Simulation summary

At the r²SCAN level, LaPtGe₃ (I4mm) shows a density of 9.02 g/cm³, an energy above competing phases of 11 meV/atom, a cohesive energy of 5.05 eV/atom and a states at Fermi level of 0.25 per eV per atom. At the r²SCAN+rVV10 level, Ti₂AlB₂ (P6₃/mmc) shows a density of 4.01 g/cm³, an energy above competing phases of 20 meV/atom, a cohesive energy of 6.07 eV/atom and a states at Fermi level of 0.31 per eV per atom. At the r²SCAN level, ZIS (ZnIn₂S₄) (P2₁/m) shows a density of 4.28 g/cm³, an energy above competing phases of 0 meV/atom and a cohesive energy of 3.41 eV/atom. In the lab, ZnIn2S4 ((III)a layered polytype, R3m) shows a density of 4.42 g/cm³. According to r²SCAN+rVV10, LiLaPo₂ (R3̄m) has a density of 6.99 g/cm³, an energy above competing phases of 15 meV/atom and a cohesive energy of 4.01 eV/atom. According to r²SCAN, Li₂PbSn₂ (I4mm) has a density of 6.69 g/cm³, a cohesive energy of 2.69 eV/atom and a states at Fermi level of 0.38 per eV per atom. At the r²SCAN+D4 level, antimony sulfobromide (SbSBr) (Pnma) shows a density of 4.76 g/cm³ and an energy above competing phases of -40 meV/atom. Experimentally, SbSBr (Pnma) has a density of 4.94 g/cm³ (298 K, X-ray). According to r²SCAN, Sc₂BeBS (P6̄m2) has a density of 3.33 g/cm³, an energy above competing phases of 62 meV/atom, a cohesive energy of 5.33 eV/atom and a states at Fermi level of 0.46 per eV per atom. At the r²SCAN level, ordered Cs₁.₅Na₀.₅Se (Cmcm) shows a density of 3.53 g/cm³, an energy above competing phases of 102 meV/atom and a cohesive energy of 2.57 eV/atom.